At the r²SCAN level, Mn5Ir (space group Amm2) shows a sizes of spin moments (with spin-orbit coupling, Mn) of 3.67 μB and a sizes of spin moments (with spin-orbit coupling, Ir) of 0.14 μB.
At the r2SCAN+rVV10 level, Cs2PuI2Cl2 (space group I4/mmm) shows a sizes of spin moments (with spin-orbit coupling, Pu) of 5.19 μB and a net spin moment (with spin-orbit coupling) of 5.86 μB per formula unit.
At the r²SCAN level, BiIrO4 (space group P21/c) shows a sizes of spin moments (with spin-orbit coupling, O) of 0.04 μB.
At the r²SCAN level, CrTiVTe4 (space group Cm) shows a sizes of spin moments (with spin-orbit coupling, Cr) of 3.42 μB, a sizes of spin moments (with spin-orbit coupling, Ti) of 0.99 μB, a sizes of spin moments (with spin-orbit coupling, V) of 2.44 μB, a sizes of spin moments (with spin-orbit coupling, Te) of 0.13 μB and a net spin moment (with spin-orbit coupling) of 7.04 μB per formula unit.
According to r2SCAN+U, RbCdPuBr6 (space group P-31c) has a sizes of spin moments (with spin-orbit coupling, Pu) of 4.65 μB and a net spin moment (with spin-orbit coupling) of 4.86 μB per formula unit.
According to r2SCAN+U, lead manganese tungstate (space group Fm-3m) has a sizes of spin moments (with spin-orbit coupling, Mn) of 4.19 μB.
According to r²SCAN, Ni5Pt6In (space group P2/m) has a sizes of spin moments (with spin-orbit coupling, Ni) of 0.98 μB, a sizes of spin moments (with spin-orbit coupling, Pt) of 0.28 μB and a net spin moment (with spin-orbit coupling) of 6.16 μB per formula unit.
At the r2SCAN+U+rVV10 level, Hg3CrSe2F6 (space group P-3m1) shows a sizes of spin moments (with spin-orbit coupling, Cr) of 1.63 μB and a net spin moment (with spin-orbit coupling) of 2.00 μB per formula unit.
According to r2SCAN+rVV10, Rb3Pb2US6 (space group C2/m) has a sizes of spin moments (with spin-orbit coupling, U) of 1.10 μB and a net spin moment (with spin-orbit coupling) of 0.93 μB per formula unit.
At the r2SCAN+rVV10 level, Am4OBr6 (space group P63mc) shows a sizes of spin moments (with spin-orbit coupling, Am) of 5.91 μB and a net spin moment (with spin-orbit coupling) of 27.46 μB per formula unit.
At the r2SCAN+U level, Cs2NaNpF6 (space group Fm-3m) shows a sizes of spin moments (with spin-orbit coupling, Np) of 3.30 μB and a net spin moment (with spin-orbit coupling) of 3.88 μB per formula unit.
According to r2SCAN+U+rVV10, HgFeBr4 (space group P-42c) has a sizes of spin moments (with spin-orbit coupling, Fe) of 3.56 μB.
According to r²SCAN, plutonium trifluoride (space group P63/mmc) has a sizes of spin moments (with spin-orbit coupling, Pu) of 4.31 μB and a net spin moment (with spin-orbit coupling) of 4.85 μB per formula unit.
At the r2SCAN+rVV10 level, CaAgUSe4 (space group Imma) shows a sizes of spin moments (with spin-orbit coupling, U) of 1.24 μB.
At the r2SCAN+rVV10 level, InTa4Te6Se2 (space group Imm2) shows a sizes of spin moments (with spin-orbit coupling, Ta) of 0.14 μB and a net spin moment (with spin-orbit coupling) of 0.96 μB per formula unit.
According to r2SCAN+U+rVV10, TlBiMnBr6 (space group P-31c) has a sizes of spin moments (with spin-orbit coupling, Mn) of 4.56 μB.
According to r2SCAN+U+rVV10, TlCuMnCl6 (space group C2) has a sizes of spin moments (with spin-orbit coupling, Cu) of 0.57 μB, a sizes of spin moments (with spin-orbit coupling, Mn) of 3.81 μB and a net spin moment (with spin-orbit coupling) of 5.00 μB per formula unit.
According to r²SCAN, HfTi2Se4 (space group C2/m) has a sizes of spin moments (with spin-orbit coupling, Ti) of 0.88 μB.
At the r²SCAN level, MgMnAu2 (space group P4/mmm) shows a sizes of spin moments (with spin-orbit coupling, Mn) of 4.22 μB and a net spin moment (with spin-orbit coupling) of 4.37 μB per formula unit.
At the r2SCAN+rVV10 level, EuBi2 (space group Cmcm) shows a sizes of spin moments (with spin-orbit coupling, Eu) of 6.84 μB.
At the r2SCAN+U level, U2Np3O10 (space group P-1) shows a sizes of spin moments (with spin-orbit coupling, U) of 1.57 μB, a sizes of spin moments (with spin-orbit coupling, Np) of 2.56 μB and a net spin moment (with spin-orbit coupling) of 12.42 μB per formula unit.
According to r²SCAN, MgNiIr2B (space group P4/mmm) has a sizes of spin moments (with spin-orbit coupling, Ni) of 0.58 μB, a sizes of spin moments (with spin-orbit coupling, Ir) of 0.18 μB and a net spin moment (with spin-orbit coupling) of 0.95 μB per formula unit.
According to r2SCAN+rVV10, BaAmCl6 (space group R-3) has a sizes of spin moments (with spin-orbit coupling, Am) of 4.92 μB and a net spin moment (with spin-orbit coupling) of 4.87 μB per formula unit.
At the r²SCAN level, Hf2VFe3 (space group R-3m) shows a sizes of spin moments (with spin-orbit coupling, Hf) of 0.33 μB, a sizes of spin moments (with spin-orbit coupling, V) of 1.16 μB, a sizes of spin moments (with spin-orbit coupling, Fe) of 2.28 μB and a net spin moment (with spin-orbit coupling) of 3.90 μB per formula unit.